Calculations on the isolated neutral Te–Ta diatomic system (lowest unrestricted SCF solution located) with scalar-relativistic r2SCAN yield a number of spin-up minus spin-down electrons with the atoms 1.1 Å apart of 1, a number of spin-up minus spin-down electrons with the atoms 1.2 Å apart of 1, a number of spin-up minus spin-down electrons with the atoms 1.3 Å apart of 1, a number of spin-up minus spin-down electrons with the atoms 1.4 Å apart of 3, a number of spin-up minus spin-down electrons with the atoms 1.5 Å apart of 3 and a number of spin-up minus spin-down electrons with the atoms 1.6 Å apart of 3.